Calculated properties

We ran r2SCAN+rVV10 on the reaction MoO2Cl2 → MoO2Cl* + Cl* at a full inhibitor layer of (dimethylamino)trimethylsilane (bound by SiMe3(NMe2) + F* → C2H6N* + SiC3H9F; 2.5 per nm²), less one molecule per cell, on a-HfO2 (F coverage: 6.7 nm⁻²) (1.19 nm² cell) (remark: not checked against measurements; one patch of a glass that a learned potential made; the slab has a lower form) and found that its apparent activation energy relative to the separated reactants is -0.63 eV, its activation barrier relative to the adsorbed state is 0.79 eV, its ΔE_TS, inhibited minus uninhibited surface, each at its best site is 0.30 eV and its reaction energy before product desorption, relative to the separated reactants is -1.16 eV. We ran transition-state theory on optB88-vdW//r2SCAN+rVV10 on the reaction Ru(acac)2(CO)2 → C12H13O6Ru* + H* (by C-H scission, with the H going to the surface's N; Ru(acac)2(CO)2 = bis(acetylacetonato)dicarbonylruthenium) on TiN (100), bare (1.78 nm² cell, gas at 10 Pa) (remark: r2SCAN+rVV10 missed its lab check on sticking probabilities; the adsorbed molecule has a nearly broken bond; the product can fall back, so it assumes a further step that takes 1 s) and found that its base-10 logarithm of the per-site net rate in s⁻¹ at 150 °C, assuming no competing reactions is -12.5, its base-10 logarithm of the per-site net rate in s⁻¹ at 250 °C, assuming no competing reactions is -10.6, its base-10 logarithm of the per-site net rate in s⁻¹ at 350 °C, assuming no competing reactions is -9.3 and its base-10 logarithm of the per-site net rate in s⁻¹ at 450 °C, assuming no competing reactions is -8.4.